Simulation summary

In experiments on Tl6SeI4 (P4/mnc), the band gap is 1.86 eV (tetragonal, direct).
Task: estimate the HSE06 result for Tl6SeI4 (P4/mnc).
Answer: calculated energy band gap 2.28 eV

Task: estimate the PBE result for GaCl3 (C2/m).
Answer: a 12.896 Å, b lattice parameter 7.745 Å, cell length c 7.604 Å and lattice angle β 127.43 degrees

Q: What does HSE06 give for Zr2SnC MAX phase (P63/mmc)?
A: The incompressibility is 138 GPa.

Task: estimate the OFR2 result for marcasite-type FeSe2 (Pnnm).
Answer: modulus of elasticity in shear (isotropic) 102 GPa, polycrystalline Young's modulus E 243 GPa, isotropic transverse contraction ratio 0.197, c11 246 GPa, c12 51.8 GPa and c13 92.7 GPa